Calculated properties

Sr2HoCu2GaO7 (space group Ima2) was studied in r2SCAN, where its average electron effective mass equals 1.10 m_0.
ZrTeO5 (space group C2/c) was studied in r2SCAN, where its average electron effective mass equals 0.53 m_0.
Within r2SCAN, Rb2HPO4 (space group P2_1) is found to have an average electron effective mass of 0.49 m_0.
tavorite Fe(SO4)F (space group C2/c) was studied in r2SCAN+U, where its average electron effective mass equals 12.00 m_0.
LaGaI4 (space group C2/m) was studied in r2SCAN+rVV10, where its average electron effective mass equals 1.90 m_0.
Within r2SCAN, YAl2B28 (space group P1) is found to have an average electron effective mass of 0.64 m_0.
Within r2SCAN+rVV10, K2PuCl5 (space group Pnma) is found to have an average electron effective mass of 7.80 m_0.
Ba5AlMo2O11 (space group Pnma) was studied in r2SCAN+U, where its average electron effective mass equals 40.00 m_0.